First-principles data

compound; symmetry; case; theory; result
MgCdZn2O4; P3m1; (11-20)-oriented surface, 5.0-Å-thick slab; MACE-MPA-0 (machine-learned potential); surface energy σ 0.91 J m⁻²
titanium monosilicide; -; (100)-oriented film, ca. 10 Å thick, outermost silicon exchanged for aluminum; DFT-PBEsol; "mean nearest-neighbour distance 2.468 Å; vertical height h between the lowest and highest atoms 8.298 Å; nearest-neighbour separation between a substitutional atom and the host film 2.444 Å"
Ge2Al2S5; P-3m1; two-dimensional crystal, 1 monolayer; rev-vdW-DF2; "mean nearest-neighbour distance 2.518 Å; vertical height h between the lowest and highest atoms 11.98 Å; cell length a 3.622 Å"
monoclinic barium bismuthate; C2/m; N-for-O substitution (3-fold site), 16.7% N doping; PBE+D3; DOS within ~0.4 eV of E_F 0.152 states/eV per atom